Computed values

indium gallium zinc oxide (InGaZnO4) (space group P2/m, No. 10), F_i-Hf_In associate, cation-ordered structure, In site coordinated by 6 O, average distance 2.19 Å, total magnetic moment 1 μB for q = +1 and 0 μB for q = 0, metastable configuration for q = 0; DFT-HSE06 (remark: such values missed their lab check); Franck–Condon relaxation energy in charge state +1 after a vertical transition from charge state 0: 1.39 eV; Huang–Rhys factor in charge state +1, starting from the geometry of charge state 0: 44; effective vibrational energy ħΩ of the charge +1 state along the +1/0 configuration coordinate: 28 meV; Franck–Condon relaxation energy in charge state 0 after a vertical transition from charge state +1: 1.70 eV; Huang–Rhys factor in charge state 0, starting from the geometry of charge state +1: 52; effective vibrational energy ħΩ of the charge 0 state along the +1/0 configuration coordinate: 30 meV
alpha-Al2O3 (space group R-3c), Pt on Al's site, net spin 1 μB at charge 0 and 2 μB at charge -1; HISS (remark: such values missed their lab check); Franck–Condon relaxation energy in charge state 0 after a vertical transition from charge state -1: 1.76 eV; Huang–Rhys factor in charge state 0, starting from the geometry of charge state -1: 31; effective vibrational energy ħΩ of the charge 0 state along the 0/-1 configuration coordinate: 51 meV; Franck–Condon relaxation energy in charge state -1 after a vertical transition from charge state 0: 1.86 eV; Huang–Rhys factor in charge state -1, starting from the geometry of charge state 0: 35; effective vibrational energy ħΩ of the charge -1 state along the 0/-1 configuration coordinate: 46 meV
bixbyite In2O3 (space group Ia-3), interstitial N, net spin 1 μB at charge +2 and 2 μB at charge +1; DFT-HSE06 (remark: from an extrapolated curve; such values missed their lab check); Franck–Condon relaxation energy in charge state +2 after a vertical transition from charge state +1: 2.72 eV; Franck–Condon relaxation energy in charge state +1 after a vertical transition from charge state +2: 3.13 eV
monoclinic HfO2 (space group P2_1/c, No. 14), Li_i-Ti_Hf associate, total magnetic moment 1 μB for q = 0 and 2 μB for q = -1; DFT-r2SCAN (remark: from an extrapolated curve; such values missed their lab check); Franck–Condon relaxation energy in charge state -1 after a vertical transition from charge state 0: 0.68 eV; Huang–Rhys factor in charge state -1, starting from the geometry of charge state 0: 13
beta-N4Si3 (space group P6_3/m, No. 176), Hf_Si-C_Si associate, M_tot = 1 μ_B at q = +1, M_tot = 0 μ_B at q = 0, metastable state at q = 0; DFT-r2SCAN (remark: from an extrapolated curve; such values missed their lab check); Franck–Condon relaxation energy in charge state +1 after a vertical transition from charge state 0: 0.75 eV; Huang–Rhys factor in charge state +1, starting from the geometry of charge state 0: 16
quartz (O2Si) (space group P3_221, No. 154), Li_i-C_O associate, M_tot = 2 μ_B at q = +1, M_tot = 1 μ_B at q = 0, metastable state at q = 0; DD-r2SCAN (remark: the pair isn't bound at some charges; such values missed their lab check); Franck–Condon relaxation energy in charge state +1 after a vertical transition from charge state 0: 1.36 eV; Huang–Rhys factor in charge state +1, starting from the geometry of charge state 0: 23; effective vibrational energy ħΩ of the charge +1 state along the +1/0 configuration coordinate: 51 meV; Franck–Condon relaxation energy in charge state 0 after a vertical transition from charge state +1: 1.41 eV; Huang–Rhys factor in charge state 0, starting from the geometry of charge state +1: 22; effective vibrational energy ħΩ of the charge 0 state along the +1/0 configuration coordinate: 55 meV
zinc oxide (ZnO), V_Zn-N_O associate, M_tot = 1 μ_B at q = 0, M_tot = 2 μ_B at q = -1, metastable state at q = 0; DFT-HSE06 (remark: one charge is never the lowest (negative U); may be a broken-symmetry spin state; such values missed their lab check); Franck–Condon relaxation energy in charge state 0 after a vertical transition from charge state -1: 0.56 eV; Huang–Rhys factor in charge state 0, starting from the geometry of charge state -1: 17; effective vibrational energy ħΩ of the charge 0 state along the 0/-1 configuration coordinate: 24 meV; Franck–Condon relaxation energy in charge state -1 after a vertical transition from charge state 0: 0.86 eV; Huang–Rhys factor in charge state -1, starting from the geometry of charge state 0: 24; effective vibrational energy ħΩ of the charge -1 state along the 0/-1 configuration coordinate: 31 meV
cubic O3Sc2, Al_Sc, Sc site with 6 O ligands, mean bond length 2.12 Å, net spin moment 0 μB when the charge is 0 and 1 μB when it is -1; DFT-HSE06 (remark: from an extrapolated curve; such values missed their lab check); Franck–Condon relaxation energy in charge state -1 after a vertical transition from charge state 0: 1.19 eV; Huang–Rhys factor in charge state -1, starting from the geometry of charge state 0: 25